Computed values

When BaRhIrB2 (I-4m2) is calculated with DFT-r2SCAN, the absorptive part of the interband relative permittivity at 0.5 eV is 40, the absorptive part of the interband relative permittivity at 0.75 eV is 18, the absorptive part of the interband relative permittivity at 1 eV is 14, the absorptive part of the interband relative permittivity at 1.25 eV is 11, the absorptive part of the interband relative permittivity at 1.5 eV is 11 and the absorptive part of the interband relative permittivity at 2 eV is 9.7.
We ran DFT-r2SCAN on BaAu3As (I4mm, No. 107) and found that its absorptive part of the interband relative permittivity at 0.5 eV is 23, its absorptive part of the interband relative permittivity at 0.75 eV is 12, its absorptive part of the interband relative permittivity at 1 eV is 12, its absorptive part of the interband relative permittivity at 1.25 eV is 19, its absorptive part of the interband relative permittivity at 1.5 eV is 21 and its absorptive part of the interband relative permittivity at 2 eV is 16.
We ran DFT-r2SCAN on LaMgIrIn3 (Pmma, No. 51) and found that its absorptive part of the interband relative permittivity at 0.5 eV is 22, its absorptive part of the interband relative permittivity at 0.75 eV is 16, its absorptive part of the interband relative permittivity at 1 eV is 16, its absorptive part of the interband relative permittivity at 1.25 eV is 28, its absorptive part of the interband relative permittivity at 1.5 eV is 31 and its absorptive part of the interband relative permittivity at 2 eV is 27.
When Zr5InSn3 (P63/mcm) is calculated with DFT-r2SCAN, the absorptive part of the interband relative permittivity at 3 eV is 14 and the absorptive part of the interband relative permittivity at 5 eV is 11.
We ran DFT-r2SCAN on Pt2HfGa (P6_3/mmc, No. 194) and found that its absorptive part of the interband relative permittivity at 0.5 eV is 28, its absorptive part of the interband relative permittivity at 0.75 eV is 16, its absorptive part of the interband relative permittivity at 1 eV is 8.1, its absorptive part of the interband relative permittivity at 1.25 eV is 13, its absorptive part of the interband relative permittivity at 1.5 eV is 18 and its absorptive part of the interband relative permittivity at 2 eV is 11.
When Pd8Al (I4/mmm, No. 139) is calculated with DFT-r2SCAN, the absorptive part of the interband relative permittivity at 0.5 eV is 71, the absorptive part of the interband relative permittivity at 0.75 eV is 53, the absorptive part of the interband relative permittivity at 1 eV is 43, the absorptive part of the interband relative permittivity at 1.25 eV is 32, the absorptive part of the interband relative permittivity at 1.5 eV is 25 and the absorptive part of the interband relative permittivity at 2 eV is 17.
We ran DFT-r2SCAN on Mg2AgZn16 (R3m, No. 160) and found that its absorptive part of the interband relative permittivity at 0.5 eV is 186, its absorptive part of the interband relative permittivity at 0.75 eV is 86, its absorptive part of the interband relative permittivity at 1 eV is 56, its absorptive part of the interband relative permittivity at 1.25 eV is 43, its absorptive part of the interband relative permittivity at 1.5 eV is 39 and its absorptive part of the interband relative permittivity at 2 eV is 33.
When ZrInSb (P4/nmm, No. 129) is calculated with r²SCAN+rVV10, the absorptive part of the interband relative permittivity at 3 eV is 18 and the absorptive part of the interband relative permittivity at 5 eV is 9.4.
When ZrTaGe2Sb2 (P4mm, No. 99) is calculated with DFT-r2SCAN, the absorptive part of the interband relative permittivity at 3 eV is 23 and the absorptive part of the interband relative permittivity at 5 eV is 19.
When Zr2ZnGa (P4/mmm, No. 123) is calculated with DFT-r2SCAN, the absorptive part of the interband relative permittivity at 0.5 eV is 56, the absorptive part of the interband relative permittivity at 0.75 eV is 42, the absorptive part of the interband relative permittivity at 1 eV is 33, the absorptive part of the interband relative permittivity at 1.25 eV is 22, the absorptive part of the interband relative permittivity at 1.5 eV is 21 and the absorptive part of the interband relative permittivity at 2 eV is 17.
When Ag3Au12Al (P4/mmm) is calculated with DFT-r2SCAN, the absorptive part of the interband relative permittivity at 0.5 eV is 96, the absorptive part of the interband relative permittivity at 0.75 eV is 32, the absorptive part of the interband relative permittivity at 1 eV is 18, the absorptive part of the interband relative permittivity at 1.25 eV is 10, the absorptive part of the interband relative permittivity at 1.5 eV is 6.1 and the absorptive part of the interband relative permittivity at 2 eV is 2.8.
We ran DFT-r2SCAN on Sc2SnS (R-3m, No. 166) and found that its absorptive part of the interband relative permittivity at 3 eV is 8.2 and its absorptive part of the interband relative permittivity at 5 eV is 8.7.
When ordered Hf0.5Ti0.5Pd7 (P4/mmm, No. 123) is calculated with DFT-r2SCAN, the absorptive part of the interband relative permittivity at 0.5 eV is 88, the absorptive part of the interband relative permittivity at 0.75 eV is 47, the absorptive part of the interband relative permittivity at 1 eV is 36, the absorptive part of the interband relative permittivity at 1.25 eV is 29, the absorptive part of the interband relative permittivity at 1.5 eV is 36 and the absorptive part of the interband relative permittivity at 2 eV is 26.
When LaPd2Al4Si (P4/nmm, No. 129) is calculated with DFT-r2SCAN, the absorptive part of the interband relative permittivity at 0.5 eV is 79, the absorptive part of the interband relative permittivity at 0.75 eV is 41, the absorptive part of the interband relative permittivity at 1 eV is 27, the absorptive part of the interband relative permittivity at 1.25 eV is 20, the absorptive part of the interband relative permittivity at 1.5 eV is 12 and the absorptive part of the interband relative permittivity at 2 eV is 13.
We ran DFT-r2SCAN on Chevrel-phase YMo6Se8 and found that its absorptive part of the interband relative permittivity at 3 eV is 13 and its absorptive part of the interband relative permittivity at 5 eV is 13.
We ran DFT-r2SCAN on Hf5Zr2N2 (C2/m, No. 12) and found that its absorptive part of the interband relative permittivity at 0.5 eV is 76, its absorptive part of the interband relative permittivity at 0.75 eV is 45, its absorptive part of the interband relative permittivity at 1 eV is 30, its absorptive part of the interband relative permittivity at 1.25 eV is 26, its absorptive part of the interband relative permittivity at 1.5 eV is 23 and its absorptive part of the interband relative permittivity at 2 eV is 20.